molybdenum disilicide (I4/mmm), Ir dissolved, chemical-potential range limited by precipitation of the pure elements or by vacancies forming spontaneously, without other compounds as competing phases by DFT-r2SCAN (remark: this method missed its lab check; may not be converged with the cell's size; this route is in doubt) → equilibrium activation energy of diffusion by Mo vacancies, from its most stable site (Mo-rich) 9.90 eV, equilibrium activation energy of diffusion by Si vacancies, from its most stable site (Mo-rich) 2.91 eV, equilibrium activation energy of diffusion by Mo vacancies, from its most stable site (Si-rich) 8.49 eV, equilibrium activation energy of diffusion by Si vacancies, from its most stable site (Si-rich) 5.73 eV
ZrO₂ (polar orthorhombic Pca2₁) doped with Sr on 6.25% of the cation sublattice and charge-balanced by vacancies on 3.12% of O sites, film orientation (001), 0% biaxial strain, single quasi-random Zr₃₀Sr₂O₆₂ supercell, lowest unconstrained path located for switching 32 formula units by r2SCAN+rVV10 → volume per cation site (at the transition state) 34.25 Å³, calculated band gap (at the transition state) 4.07 eV